Calculated properties

According to GGA-PBEsol, N impurity at the Σ9 (221)[1-10] symmetric tilt grain boundary in body-centered cubic Mo (0.89 nm² per solute atom) (remark: only its sign in r2SCAN was checked against measurements) has a Rice-Wang change in cleavage work per impurity atom (negative when embrittling), impurity at its minimum-energy site on either cleaved surface of 0.09 eV.

According to GGA-PBEsol, C solute at the (11-22)[1-100] symmetrical tilt grain boundary in hcp Ru (0.95 nm² per solute atom) (remark: only its sign in r2SCAN was checked against measurements) has a Rice-Wang change in cleavage work per impurity atom (negative when embrittling), impurity at its minimum-energy site on either cleaved surface of -0.77 eV.

At the GGA-PBEsol level, Mo at the Σ11 (113)[1-10] symmetric tilt grain boundary in fcc Cu (one solute atom per 0.85 nm²) (remark: only its sign in r2SCAN was checked against measurements) shows a Rice-Wang change in cleavage work per impurity atom (negative when embrittling), impurity at its minimum-energy site on either cleaved surface of -0.01 eV.

According to GGA-PBEsol, Cu at the Σ5 (310)[001] symmetric tilt grain boundary in fcc Ir (one solute atom per 0.94 nm²) (remark: only its sign in r2SCAN was checked against measurements) has a Rice-Wang change in cleavage work per impurity atom (negative when embrittling), impurity at its minimum-energy site on either cleaved surface of -1.07 eV.

At the r²SCAN level, O at the Σ7 symmetric tilt GB with (321) boundary plane and [-111] rotation axis in fcc Rh (0.81 nm² per solute atom) (remark: only its sign was checked against measurements; the host has moments that may be an artifact) shows a Rice-Wang change in cleavage work per impurity atom (negative when embrittling), impurity at its minimum-energy site on either cleaved surface of -2.30 eV and a work of separation with solute minus that without, per area (solute at the most stable site of either fracture surface) of -0.45 J m⁻².

At the GGA-PBEsol level, H segregant at the N-terminated Mo(110)/TiN(111) coincidence interface (area per solute 0.98 nm², supercell with 14:13 surface cells, rotation angle 0.8°, in-plane strains in TiN of 0.2% and -2.7%) (remark: the same calculation in r2SCAN missed its lab check; an idealized interface, with no sites tried inside the TiN; the fracture surfaces are metastable) shows an effect of solute on work of separation, per solute atom, Rice-Wang (positive = cohesion-enhancing, negative = embrittling), TiN-side fracture surface carrying the solute of -1.37 eV.

According to r²SCAN, manganese substituted for cobalt at the Σ11 (113)[1-10] symmetrical tilt grain boundary in fluorite-structured CoSi2 (0.94 nm² per solute atom) (remark: not checked against measurements; the fracture surfaces are metastable; the host has moments that may be an artifact) has a Rice-Wang change in cleavage work per impurity atom (negative when embrittling), impurity at its minimum-energy site on either cleaved surface of -0.61 eV, a work of separation with solute minus that without, per area (solute at the most stable site of either fracture surface) of -0.10 J m⁻² and a free-surface segregation energy ΔE_seg^FS in CoSi2, relative to the solute on a substitutional bulk site, for the most stable site on either fracture surface (negative = segregation favored) of -1.72 eV.

According to GGA-PBEsol, the (101) twin boundary of MnP-structure NiSi doped with N on an interstitial site (1.01 nm² per solute atom) (remark: not checked against measurements; the fracture surfaces are metastable) has a Rice-Wang change in cleavage work per impurity atom (negative when embrittling), impurity at its minimum-energy site on either cleaved surface of -1.25 eV.

At the RPBE level, NiAl (CsCl prototype), Σ5 (310)[001] symmetric tilt GB, Cu on Al site (0.78 nm² per solute atom) (remark: not checked against measurements) shows a change in ideal work of separation per segregant atom, Rice-Wang thermodynamic model, segregant remaining at its as-fractured site (negative if embrittling) of 0.47 eV.

According to GGA-PBEsol, S at the Cu/TiN coincidence phase boundary with (111) planes facing each other and N-terminated TiN (area per solute 0.66 nm², supercell with 4:3 surface cells, rotation angle 30°, in-plane strains in TiN of -2.4% and -2.4%) (remark: the same calculation in r2SCAN missed its lab check; an idealized interface, with no sites tried inside the TiN) has an effect of solute on work of separation, per solute atom, Rice-Wang (positive = cohesion-enhancing, negative = embrittling), TiN-side fracture surface carrying the solute of -1.05 eV.

At the RPBE level, interstitial N at the coincidence interface of Si-terminated CoSi2(111) with N-terminated wurtzite AlN(000-1) (area per solute 1.10 nm², supercell with 9:13 surface cells, rotation angle 13.9°, in-plane strains in AlN of 0.7% and 0.7%) (remark: the same calculation in r2SCAN missed its lab check; an idealized interface, with no sites tried inside the AlN; the conductor would break within itself first; includes a transfer of charge that parted faces wouldn't have) shows an effect of solute on work of separation, per solute atom, Rice-Wang (positive = cohesion-enhancing, negative = embrittling), AlN-side fracture surface carrying the solute of -0.49 eV.

According to GGA-PBEsol, S substituting for Al at the Σ3 (111)[1-10] symmetric tilt grain boundary in CsCl-type RuAl (one solute atom per 0.62 nm²) (remark: not checked against measurements; the fracture surfaces are metastable) has a Rice-Wang change in cleavage work per impurity atom (negative when embrittling), impurity at its minimum-energy site on either cleaved surface of -1.80 eV.